Simulation summary

With LAK, we obtain for Pb3Ge3Si2 (Pmm2) a theoretical VBM–CBM gap of 0.0 eV.
Calculations on chalcopyrite copper aluminium disulphide (I-42d) with PET-MAD-S 1.6 (machine-learned potential) yield a κl,avg (300 K) of 5.274 W/(m K), a κ_lat ⊥ c at 300 K of 5.320 W/(m K), a κph ∥ c at 300 K of 5.182 W/(m K) and a lattice thermal conductivity (κxx + κyy + κzz)/3 at 300 K with one isotope per element of 5.293 W/(m K).
Calculations on PdNi2Ge4 (R-3m) (+3% biaxial strain in the (0001) plane) with PET-OMat-S (machine-learned potential) yield an E_strain of 17.91 meV/atom and an average in-plane normal stress (+ tensile, − compressive) of 5.779 GPa.
With rVV10, we obtain for TaSn2S3Te3 (P3m1) a lowest zone-center optical phonon frequency (negative if imaginary) of 14.95 cm⁻¹.
Calculations on CdBe4S2Se3 (Imm2) with r2SCAN meta-GGA yield a lattice parameter along the a axis of 3.657 Å, a b-axis length of 3.657 Å, a unit cell dimension c of 26.87 Å, a theoretical density of 4.155 g cm⁻³ and a mean NN distance of 2.232 Å.
Calculations on SnHgSe (Cmme) (+2% equibiaxial strain in (001), other strain components zero) with r2SCAN+rVV10 (remark: doubtful) yield an E_strain of 7.555 meV/atom.
With HSEsol, we obtain for MoRhAg (Imm2) an atomic volume of 15 Å³ per atom.
With HSE06 hybrid DFT, we obtain for Al3GaN2Sb2 (Cmm2) a lowest zone-center optical phonon frequency (negative if imaginary) of -92.59 cm⁻¹.
With PET-OMAD-S (machine-learned potential), we obtain for AlPt4Ge3 (Pm) a Hill shear modulus of 53.77 GPa, an E_Hill of 144.9 GPa, a maximum zone-centre vibrational frequency of the computational cell of 341.6 cm⁻¹, a Poisson's ratio νH in the Hill approximation of 0.347, a polycrystalline longitudinal sound velocity of 4.148 km/s and a transverse sound velocity vt of the polycrystalline aggregate of 2.007 km/s.
Calculations on GaY (Cmcm) with HSE06 hybrid DFT (remark: without LO-TO splitting) yield a highest-frequency Γ mode without LO–TO splitting of 208 cm⁻¹.
With HSE03, we obtain for lanthanum orthoarsenate (I4_1/amd) a theoretical VBM–CBM gap of 5.7 eV.
Calculations on NiLa2N2 (I4/mmm) with DFT (PBEsol) yield a c33 of 269.1 GPa, a c44 of 35.10 GPa, a Poisson's ratio νH in the Hill approximation of 0.300, a polycrystalline longitudinal sound velocity of 5.171 km/s, a transverse sound velocity vt of the polycrystalline aggregate of 2.763 km/s and a Debye temperature derived from elastic moduli of 360.9 K.
With HSE06 hybrid DFT, we obtain for YIn4P5 (I-4m2) a me* of 0.13 mₑ.
Calculations on AlTlZnSe3Te (P1) with HSE06 hybrid DFT yield a maximum distance from Se to its first-shell neighbors of 2.690 Å.
Calculations on B7NAs6 (I-4m2) with mTASK yield a mh* (harmonic average over directions) of 0.224 mₑ.
With rev-vdW-DF2, we obtain for ruthenium monoaluminide (P2_13) a D(E) averaged from about 0.2 eV below to about 0.2 eV above EF of 0.780 states/eV per atom.